Computed values

Calculations on neutral antisite silicon on the cobalt sublattice in CoPdSi4 (R-3m) (vs. pure elements, 24 atoms/cell) with rSCAN (remark: doubtful: it includes the strain energy of another functional's geometry) yield a formation enthalpy of 3.75 eV.

Calculations on a neutral nickel vacancy defect in LaPdNiSb2 (P4/nmm) (vs. pure elements, 30 atoms/cell) with PBEsol yield a formation enthalpy of 0.74 eV.

Calculations on neutral antisite silicon on the chromium sublattice in CrSi2 (Fddd) (supercell of 36 atoms, under silicon-rich conditions) with LDA (remark: doubtful: it includes the strain energy of another functional's geometry) yield a formation enthalpy of 3.27 eV.

With PBEsol, we obtain for a neutral molybdenum vacancy defect (next to 2 Mo, 2 Nb and 4 Ti) in Ti2NbMo5 (I4/mmm) (vs. pure elements, 32 atoms/cell) a formation enthalpy of 2.83 eV.

Calculations on a neutral copper vacancy defect (site 1 of 2) in TiCu3S4 (I-42m) (vs. pure elements, 32 atoms/cell) with LDA (remark: doubtful: it includes the strain energy of another functional's geometry) yield a formation enthalpy of 1.59 eV.

With r2SCAN+SOC, we obtain for a neutral aluminum vacancy defect (site 1 of 2) in HfZr2Rh2NiAl3 (Cm) (vs. pure elements, 27 atoms/cell) (remark: doubtful: it includes the strain energy of another functional's geometry) a formation enthalpy of 2.85 eV.

Calculations on a neutral silicon vacancy defect (site 3 of 11) in GeSi15 (Pmm2) (supercell of 32 atoms, under germanium-rich conditions) with SevenNet-l3i5 (machine-learned potential) yield a formation enthalpy of 2.35 eV.

With r2SCAN+rVV10, we obtain for neutral antisite titanium on the gallium sublattice (site 3 of 4) in Sc2TiGa9 (P4/mmm) (vs. pure elements, 24 atoms/cell) a formation enthalpy of 0.35 eV.